{"formula": "amorphous Al2O3 between TaN(001) electrodes", "case": "O atom (bonded to 3 Al at 1.74 to 1.79 Å; 4.7 Å into the amorphous Al2O3 from the electrode's outer plane) in a stack", "xc": "PBEsol ΔSCF on r2SCAN geometries", "remark": "atoms' shifts narrowly missed their lab check; one small model of the interface; the stack has a lower, rebuilt form; the oxide's binding energies are probably too high", "O 1s XPS peak position in binding energy (EF = 0, calibrated to one measured peak) [eV]": 532.96}
{"formula": "amorphous gallium zinc oxide with an atomic Ga:Zn ratio of 2:1", "case": "O atom (bonded to 2 Ga and 1 Zn; 3.11 Å from the defect) at an O vacancy (charge 0; the missing O was bonded to 2 Ga and 1 Zn; nearest metals Ga at 1.4 Å, Ga at 1.6 Å, Zn at 2.4 Å, Ga at 3.1 Å and Ga at 3.3 Å)", "xc": "LAK on r2SCAN geometries", "remark": "such values missed their lab check; a learned potential made the glass", "oxygen-17 quadrupolar coupling C_Q [MHz]": 3.96}
{"formula": "β-Si3N4(0001) covered with NH2 (6.0 nm⁻²) and NH (6.0 nm⁻²)", "case": "band of the Si-N stretch of NH2 bonded to Hf and Si (the lower in wavenumber of 2 such; one mode per cell) at the reacting site after the step N-H* + N-HfCl3* → (N)2HfCl2* + HCl (earlier: HfCl4 binds at N-H and loses Cl as HCl), lateral cell size 1.5 nm²", "xc": "rev-vdW-DF2", "remark": "not checked against measurements; the product may have lower forms; less sure, as it couples to atoms that were held", "surface-normal component of the infrared intensity per cell [km/mol]": 5.7}
{"formula": "alpha-quartz silica", "sg": "P3221, No. 154", "case": "P-S pair (P_Si–S_O), lowest-energy configuration for each charge state", "xc": "hybrid DFT (HSE06)", "remark": "the pair may not be bound; not checked against measurements", "relaxation volume ΔV_rel of the +2 charge state, Fermi energy at the valence band edge [Å³]": -3.0, "relaxation volume in charge state +2 with the Fermi level at the conduction band minimum [Å³]": 30.6}
{"formula": "MgZnO2", "sg": "Pmc21", "case": "Ce on Zn's site, an ordered alloy, in the growth that favours it most, with chemical potentials relative to the elements of -4.6 eV for Ce and 0 eV for Zn", "xc": "r2SCAN with HSE06 band edges", "remark": "the host itself is unstable; the chemical potentials are unsure; an unsure finite-size correction; not checked against measurements", "formation energy at the VBM for charge state +2 [eV]": -3.31, "formation energy with the Fermi level at midgap [eV]": 0.55}
{"formula": "amorphous gallium zinc oxide with an atomic Ga:Zn ratio of 1:1", "case": "O atom (bonded to 2 Ga and 1 Zn; 1.96 Å from the defect) at an O vacancy (charge +2; the missing O was bonded to 2 Ga and 1 Zn; nearest metals Ga at 2.0 Å, Ga at 2.1 Å, Zn at 2.5 Å, Ga at 3.3 Å and Ga at 3.4 Å)", "xc": "HSE06 on r2SCAN geometries", "remark": "such values missed their lab check; a learned potential made the glass", "oxygen-17 quadrupolar coupling C_Q [MHz]": 6.71}
{"formula": "the reaction Al(C2H5)2* + RuCl4* → Al(C2H5)2Cl* + RuCl3* on Al/Ru-terminated RuAl(110)", "xc": "r2SCAN+rVV10//rev-vdW-DF2", "remark": "the same calculation in rev-vdW-DF2 missed its lab check; the slab's lower magnetic state isn't used", "barrier height from the separately adsorbed reactants [eV]": 0.46}
{"formula": "non-crystalline SiCN hydrogenated to 21 at.% H (cell formula Si46N32C26H28)", "case": "reaction Si-N + H2 → Si-H + H-N of one molecule with one Si-N bond, at one 1.84 Å bond picked for a low product, with the attacked Si bonded to 1 N and 3 C, and the leaving N to 3 Si at angles of 84° and 132° to the bond, in the product", "xc": "r2SCAN+rVV10", "remark": "the glass is a bond-switching model", "Bader effective charge of the Si being attacked [e]": 2.72, "Bader charge of the leaving nitrogen [e]": -1.95, "net Bader charge on the reacting molecule's attacking H [e]": -0.66, "Bader charge on the transferred H atom [e]": 0.43}